Calculated properties

## PtAgCu2 [P2/m]
EAM (force field) results
mean atomic volume: 13.6 Å³ per atom

## intermetallic Ru₃Ga [Pm3̄m]
PBEsol results
mean atomic volume: 13.6 Å³ per atom

## NaYSSe [R3m], sheared by +3% between the [0001] and [11̄00] axes
r2SCAN results
absorption edge at α = 10 μm⁻¹: 3.328 eV
reflectance at 589 nm: 18.66 %
refractive index at 589 nm: 2.521
optical extinction coefficient at a wavelength of 589 nm: 0.000
refractive index at 193 nm: 2.261
optical extinction coefficient at a wavelength of 193 nm: 1.709

## Si₃Ge₅ [R3m], biaxially strained by +1.5% in the (0001) plane
PBEsol results
mean atomic volume: 22.2 Å³ per atom

## intermetallic CeScNi₂Bi₂ [P4̄m2]
PET-OMat-S (machine-learned potential) results
Voigt–Reuss–Hill shear modulus: 42.62 GPa
VRH Young's modulus: 108.6 GPa
elastic modulus C11: 138.7 GPa
elastic modulus C12: 62.96 GPa
elastic modulus C13: 39.02 GPa
elastic modulus C33: 159.9 GPa

## intermetallic ScTa₂Sn₄ [I4/mmm]
r2SCAN+D3(BJ)-ATM results
mean atomic volume: 21.5 Å³ per atom

## silver telluride Ag₂Te₃ [Fdd2]
PBEsol results
mean atomic volume: 28.8 Å³ per atom

## intermetallic Fe₇Co [R3̄m]
EAM (force field) results
Voigt–Reuss–Hill shear modulus: 78.27 GPa
VRH Young's modulus: 204.4 GPa
elastic modulus C11: 309.5 GPa
elastic modulus C12: 121.7 GPa
elastic modulus C13: 94.39 GPa
elastic modulus C33: 336.4 GPa